| crystal | symmetry | system | method | remark | surface energy [J/m²] |
|---|---|---|---|---|---|
| NiCr₂Te₄ (211) | Fd-3m | - | DFT-r2SCAN | - | 0.5 |
| CdHfO3 | Pnma | (001) surface | DFT-r2SCAN | - | 1.4 |
| TiWB₂ (001) | Amm2 | - | DFT-r2SCAN | - | 3.8 |
| Cu₂MgIn₂S₅ (20-1) | Cm | - | DFT-r2SCAN | - | 0.6 |
| Mn(BF4)F | C2/c | (110) surface | r2SCAN+U | - | 0.2 |
| CsCl-type ZrIr (221) | - | - | DFT-r2SCAN | - | 1.5 |
| Pd₂Au₃In₃ (20-21) | P-62m | - | r2SCAN+rVV10 | - | 1.2 |
| Fe₂Zn (01-11) | P-3m1 | - | DFT-r2SCAN | - | 1.9 |
| Ti₆InBi (100) | Pm-3 | - | DFT-r2SCAN | - | 1.5 |
| YMoB₃ (112) | P2₁/m | - | DFT-r2SCAN | - | 2.2 |
| Mg₂Ni₃O₈ (10-14) | R-3m | spin-unpolarized | r2SCAN+U | - | 1.9 |
| Mn3SnH | Pm-3m | (111) surface | DFT-r2SCAN | - | 1.0 |
| SrGa2O4 | P63 | (10-11) surface | DFT-r2SCAN | - | 1.1 |
| ordered Mg₀.₂₅Hg₀.₂₅Cd₀.₅Se (110) | I-42m | - | r2SCAN+rVV10 | - | 0.5 |
| Ni₅Os₂ (010) | C2/c | spin-unpolarized | DFT-r2SCAN | - | 2.8 |
| SrBi2O6 | P-31m | (10-12) surface | DFT-r2SCAN | - | 1.0 |
| Pd13Ge2 | P-1 | (023) surface | r2SCAN+rVV10 | - | 1.7 |
| Sr2CdWO6 | P21/c | (010) surface | DFT-r2SCAN | - | 1.0 |
| RuSi₂ (101) | Cmce | - | DFT-r2SCAN | - | 1.7 |
| Ba₆PtAg (111) | C2 | - | DFT-r2SCAN | - | 0.4 |
| Hg₂Nb₂O₇ (111) | Fd-3m | - | DFT-r2SCAN | may be polar | 1.0 |
| ZnInGaSe₄ (102) | I-4 | - | DFT-r2SCAN | - | 0.5 |
| Sr2Mg16In | R3m | (0001) surface | DFT-r2SCAN | - | 0.8 |
| PdCu5Al2 | P4/mmm | (110) surface | DFT-r2SCAN | - | 1.4 |
| BiMnInO₅ (021) | Pbam | - | r2SCAN+U | - | 0.9 |
| NiNb₂O₆ (111) | P4₂/mnm | - | r2SCAN+U | - | 1.2 |
| Mg2Zn3SeS4 | Cm | (30-2) surface | r2SCAN+rVV10 | - | 0.7 |
| Pr₃Pd₄Ge₄ (103) | Immm | - | DFT-r2SCAN | - | 1.2 |
| Ga4SnSb2Se | I-4 | (121) surface | r2SCAN+rVV10 | - | 0.7 |
| stannite CuZn2InS4 | I-42m | (102) surface | r2SCAN+rVV10 | - | 0.7 |
| PHS₂ (100) | Pna2₁ | - | DFT-r2SCAN | - | 0.0 |
| monoclinic PbSeO₄ (010) | - | - | DFT-r2SCAN | - | 0.3 |